Q: What does r²SCAN give for As1 Ga1 Mn2 Ni2(101̄) surface [No. 11]?
A: The WF is 4.18 eV.

Q: What does r²SCAN give for the (103) surface of WGe2 [Pnma]?
A: The WF is 4.60 eV.

Q: What does r²SCAN give for O1 Zr4(041) surface [No. 64]?
A: The WF is 3.76 eV.

Q: What does r²SCAN give for the (211) surface of TiW2Fe [Fm-3m]?
A: The WF is 3.93 eV.

Task: estimate the r²SCAN result for Ca2 La3 O13 V3(0001) surface [No. 176].
Answer: WF 2.76 eV

Q: What does PBEsol give for the (010) surface of CoZn [Pnma]?
A: The WF is 4.86 eV.

Task: estimate the r²SCAN result for Co3 Fe2 Ge1(0001) surface [No. 164].
Answer: WF 4.64 eV

Task: estimate the r²SCAN result for Co3 Mn2(112̄0) surface [No. 166].
Answer: WF 4.60 eV

Q: What does r2SCAN+rVV10 give for Ca1 Hg1 Sn1(112) surface [No. 62]?
A: The WF is 3.92 eV.

Task: estimate the r²SCAN result for Ru3 Tc1(100) surface [No. 51].
Answer: WF 4.82 eV

Q: What does r²SCAN give for Mo2 Si1 Ti1(210) surface [No. 131]?
A: The WF is 4.34 eV.

Task: estimate the r2SCAN+rVV10 result for the (001) surface of CrO2 [Pmmn].
Answer: WF 7.01 eV

Task: estimate the r²SCAN result for Co2 Ge1 Zr1(110) surface [No. 225].
Answer: WF 3.96 eV

Task: estimate the r²SCAN result for Ir1 Mn2(116) surface [No. 141].
Answer: WF 4.76 eV

Task: estimate the r²SCAN result for the (130) surface of Ti3ZnN [Cmcm].
Answer: WF 3.95 eV

Task: estimate the r²SCAN result for Li1 O2(001) surface [No. 61].
Answer: WF 4.94 eV

Task: estimate the r²SCAN result for C1 Sb3 Zr5(0001) surface [No. 193].
Answer: WF 3.26 eV

Task: estimate the r2SCAN+rVV10 result for the (21-30) surface of GaSnSb [P63mc].
Answer: WF 4.80 eV

Q: What does r2SCAN+rVV10 give for As3 Sc4(110) surface [No. 139]?
A: The WF is 3.32 eV.

Q: What does PBEsol give for Co1 Mo1(014) surface [No. 11]?
A: The WF is 4.84 eV.

Task: estimate the r2SCAN+rVV10 result for Ga1 Ge2 In1 Sn1 Te1(013) surface [No. 51].
Answer: WF 4.53 eV

Q: What does r²SCAN give for Fe2 Ge2 Y1(105) surface [No. 139]?
A: The WF is 3.63 eV.

Q: What does r²SCAN give for Fe1 Ni3(303̄1) surface [No. 194]?
A: The WF is 4.68 eV.

Task: estimate the PBEsol result for Fe1 Mn1(100) surface [No. 62] (non-spin-polarized).
Answer: WF 4.80 eV